First-principles data

Y4CuTe3 (yttrium copper telluride) [Cmmm, no. 65] by r2SCAN+rVV10 (remark: metallic, and in good metals electrons carry most of the heat) -> K/G 2.12, longitudinal elastic wave velocity (v_l) 4.15 km/s, v_t 2.23 km/s, average speed of sound 2.49 km/s, T_Debye 245 K, κ_ph,min 0.52 W m⁻¹ K⁻¹
Zr-V-Ag compound ZrVAg [P4/nmm, no. 129] by r2SCAN -> Zr 4d PDOS at E_F (states/eV/Zr atom) 0.93, V 3d PDOS at E_F (states/eV/V atom) 1.17, Ag 4d PDOS at E_F (states/eV/Ag atom) 0.035
IrPdGe2 (iridium palladium germanide) [Pmn21, no. 31] by r2SCAN -> average net Bader charge per Ir atom -0.68 e, average net Bader charge per Pd atom -0.33 e, average net Bader charge per Ge atom 0.51 e
C13H11N3O2 [Cc, no. 9] by r2SCAN+rVV10 -> conduction-band density-of-states effective mass 6.3 m_e, 300 K effective density of conduction-band states N_C 3.9e+20 cm⁻³, splitting between the lowest and second-lowest conduction bands 0.00 eV, valence-band hole effective mass 4.3 m_e, m_dh* 4.2 m_e, 300 K effective density of valence-band states N_V 2.2e+20 cm⁻³